DFT results

## Ga2AgCaSi [Imm2]
rSCAN results
calculated E_g: 0.00 eV

## TiCu3In2 [P4/mmm]
AM05 results
average DOS within approximately ±0.2 eV of the Fermi level: 0.489 states/eV per atom
degree of spin polarisation around E_F: 2.91 %
max. atomic spin moment m_s: 0.484 μ_B

## Zr3Zn [P-6m2]
PET-OMat-S (machine-learned potential) results
elastic constant C44: 22.93 GPa
ν (Hill average): 0.377
longitudinal acoustic velocity (polycrystalline average): 4.080 km s⁻¹
v_t (polycrystal): 1.813 km s⁻¹
Debye temperature from elastic wave velocities: 218.0 K

## ZnRuLa [P-6m2]
LDA results
V/N: 20.4 Å³ per atom

## Ga3Mo3Nb3Ti2Sc [Cmm2]
HSE results
calculated E_g: 0.00 eV

## Zn3Cd2STe4 [R3m]
HISS results
electron band mass: 0.17 m_0

## Heusler ScCu2In [Fm-3m], +2% biaxial strain in the (001) plane
r²SCAN results
average DOS within approximately ±0.2 eV of the Fermi level: 0.354 states/eV per atom
mean Fermi velocity ⟨v_F⟩: 6.143 10⁵ m/s
E_strain: 5.528 meV/atom
mean biaxial stress (tension positive): 2.588 GPa

## Al2SnI6 [R3]
SevenNet-0+D3(BJ) (machine-learned potential) results
V/N: 40.3 Å³ per atom